Ni3Si4 in C2/m, (001) surface, 4.5 Å film; MS-PBEl; calculated band gap: 0.00 eV
TaTi2O6(001) surface in P4_2/mnm, 17.9 Å slab; PBEsol+DMFT; largest lasting moment of a d shell in the paramagnet: 0.773 μB; largest instantaneous moment of a d shell: 1.321 μB
Mn4CoAl5(110) surface in P4/mmm, 5.8 Å slab; HSE; work function: 4.40 eV
Ga3S4 in C2/m; BEEF-vdW; volume: 20.0 Å³ per atom
LuTlS2 in R-3m; LDA; calculated widest gap near the Fermi level: 1.046 eV; calculated gap between filled and empty levels: 1.046 eV
Y4ScAs5 in I4/m, Hf_Sc defect, 1-in-4 replacement; r²SCAN; lattice constant a: 9.087 Å; lattice constant c: 5.762 Å; mean distance from the doped site to its 6 nearest neighbours: 2.786 Å; change in volume per atom: -0.477 %
Hf2SnS4Se2 in Cm, Se_i^{×} defect, relative to the pure elements, supercell of 27 atoms; r²SCAN+D3(BJ); formation energy: 1.60 eV
TiCo2Al2 in I4/mmm, Pb substituting for Al, 1 in 10; AM05; density of states within about 0.4 eV of the Fermi level: 0.955 states/eV per atom; spin polarisation near the Fermi level: -30.46 %; net spin moment of the cell: 13.25 μB; largest spin moment on one atom: 1.333 μB
YbPdCu4 in F-43m, Pt_Cu defect, 1-in-16 replacement; r²SCAN+rVV10; density of states within about 0.4 eV of the Fermi level: 2.349 states/eV per atom
NbWPd2Si2(010) surface in P2_1/m, 7.4 Å slab; HSE; calculated band gap: 0.00 eV
Rb2MgMnF6 in P4/mmm, Mn_i^{×} defect, relative to the pure elements, supercell of 30 atoms; r²SCAN+rVV10 (remark: not the ground state); formation energy: 6.58 eV
Zr2PdGa in P4/mmm; r²SCAN (remark: doubtful); mean Fermi velocity: 4.003 10⁵ m/s